Crystal	Space group	System	Functional	Remark	Result
Ir₃Ba₂Li(0001)	#166	-	GGA-PBE	-	surface energy 0.48 J/m²
BaAlSi	P63/mmc	(10-11) surface	GGA-PBE	-	surface energy 0.76 J/m²
GaN: GaN with 1 C, 1 Mg and 1 H added, and 1 Ga and 2 N removed, structure 037d76	-	-	r²SCAN	-	energy relative to the starting structure -0.59 eV
HgAl2S4	Fd-3m	-	r2SCAN, with faces that PET-OMat relaxed and DFT didn't	-	energy of formation for a particle size of 5 nm, from surface slabs optimised solely by an ML potential -0.911 eV/atom
L12 lanthanum tristannide(111)	-	-	GGA-PBE	-	work function φ 3.63 eV
PtPdSb₂	#164	-	GGA-PBEsol	-	magnetization M 0.00 Bohr magnetons per atom
Si: the Si(001) surface with 2 Sn and 2 H added, structure 6077a4	-	-	our DFT code (PBEsol)	-	energy relative to the starting structure -0.63 eV
Co Σ5(310) grain boundary with two B atoms	-	-	VASP (PBEsol)	-	boundary energy σGB -1.02 J/m²; separation work 5.56 J/m²; GB expansion 0.664 Å
NdLiSe₂	#141	-	r2SCAN+rVV10	-	formation enthalpy -1.90 eV/atom
NiCeSi	#194	-	r²SCAN	-	formation enthalpy -0.74 eV/atom
KNaCd2F6	Pmc21	-	r²SCAN	-	ρ_calc 4.42 g/cm^3; energy above the convex hull of competing phases 26 meV/atom; cohesive energy per atom 3.60 eV/atom
TlKSiF₆	#216	-	r²SCAN	-	magnetization M 0.00 Bohr magnetons per atom
Re2RuOs2	Ama2	-	GGA-PBEsol	-	ρ_calc 20.24 g/cm^3; total density of states (TDOS) at EF 0.70 per eV per atom
Cd4OF6	P42/nmc	-	r²SCAN	-	ρ_calc 6.31 g/cm^3; energy above the convex hull of competing phases -4 meV/atom; cohesive energy per atom 3.40 eV/atom
ThNa₂F₆	#150	-	r²SCAN	-	magnetization M 0.00 Bohr magnetons per atom
Al Σ5(310) with Co and Y	-	-	GGA-PBE	-	boundary energy σGB -0.875 J/m²; separation work 2.06 J/m²; average segregation energy -1.07 eV per solute; segregation energy ΔE_seg for the least favourably bound solute atom -0.738 eV
Au₆Cu₃Cs(0001)	#162	-	GGA-PBE	-	work function φ 1.40 eV
UScO₄	#123	-	r²SCAN	-	ρ_calc 8.24 g/cm^3; cohesive energy per atom 7.12 eV/atom; total density of states (TDOS) at EF 0.15 per eV per atom
BaCeAs2	R-3m	-	HSE	-	theoretical Eg (direct) 1.19 eV
pure-silica chabazite (SiO₂)	#166	point defect V_Si×, in the silicon-rich limit	r²SCAN	-	defect formation enthalpy ΔHf 14.98 eV
ThYN₂	#141	-	r²SCAN	-	theoretical E_gap 0.00 eV
Sn₂Sc	#141	-	r²SCAN	-	average volume per atom 23.5 Å³ per atom
SmCaSi₂	#59	-	r²SCAN	4f levels left out	theoretical E_gap 0.00 eV
Pt3Zn	P2/m	-	GGA-PBEsol	-	magnetization M 0.00 Bohr magnetons per atom
ZnS2	Pa-3	-	r²SCAN	-	average volume per atom 17.5 Å³ per atom
SiC: 4H-SiC with 3 C removed, structure d814e1	-	-	r²SCAN	-	energy relative to the starting structure -0.42 eV
IrOsRuP₂	#156	-	r²SCAN	-	average volume per atom 14.0 Å³ per atom
W3Se2Br2	P-1	-	r2SCAN+rVV10	-	formation enthalpy -0.36 eV/atom
GaCuPt₂	#123	-	r²SCAN	-	formation enthalpy -0.52 eV/atom
Ga₂Nb₂Ti₃C₄	#166	nonmagnetic calculation	r²SCAN	-	average volume per atom 12.6 Å³ per atom
threefold oxygen vacancy next to the dopant in Y-doped HfO₂ at Δμ(O) = −1.5 eV	-	-	VASP (PBEsol, Makov-Payne)	Fermi level 2 eV below the conduction edge	energy cost of forming the defect 2.58 eV
Zr₃NaP₄(01-18)	#166	-	r²SCAN	-	work function φ 4.23 eV